Calculated properties

We ran ωB97M-V//ωB97X-D3(BJ) on the protolytic elimination of H₂ from GeH₄ + HBr to form GeH₃Br in the gas phase and found that its 298 K reaction enthalpy is -60.7 kJ mol⁻¹, its reaction Gibbs energy Δ_rG at 100 °C and 1 bar is -57.1 kJ mol⁻¹, its reaction Gibbs energy Δ_rG at 200 °C and 1 bar is -56.5 kJ mol⁻¹, its reaction Gibbs energy Δ_rG at 300 °C and 1 bar is -56.1 kJ mol⁻¹ and its reaction Gibbs energy Δ_rG at 400 °C and 1 bar is -55.8 kJ mol⁻¹.
When interstitial H in TaSi2 (P6222) (most stable site, H next to 2 Si and 2 Ta) is calculated with r²SCAN, the Bader charge on H is -0.62 e and the H Bader volume is 4.2 Å³.